First-principles data

IrNb<sub>5</sub> in #65, at 4 GPa by DFT-r2SCAN -> cell volume per atom 16.9 Å^3/atom
MgLi2SnS4 in I-42m by PET-OMAD-S (machine-learned potential) -> cell volume per atom 21.7 Å^3/atom
Ga<sub>4</sub>Al<sub>3</sub>N<sub>4</sub>P<sub>3</sub> in #44 by MACE-MPA-0 (machine-learned potential) -> cell volume per atom 14.9 Å^3/atom
Bi<sub>6</sub>Y<sub>5</sub>La in #12 by DFT-r2SCAN -> cell volume per atom 32.5 Å^3/atom